| compound | symmetry | system | theory | remark | Huang–Rhys factor in charge state +1, starting from the geometry of charge state 0 | effective phonon energy ħΩ in charge state +1, along the +1/0 configuration coordinate [meV] | Huang–Rhys factor in charge state 0, starting from the geometry of charge state +1 | effective phonon energy ħΩ in charge state 0, along the +1/0 configuration coordinate [meV] |
|---|---|---|---|---|---|---|---|---|
| alpha-Al2O3 | R-3c, #167 | carbon-for-oxygen substitution, net spin moment: 1 μB for charge +1, 2 μB for charge 0 | HSE06 hybrid DFT | one charge is never the lowest (negative U); a lower electronic state was found; one vibration describes it poorly; such values missed their lab check | 23 | 77 | 89 | 54 |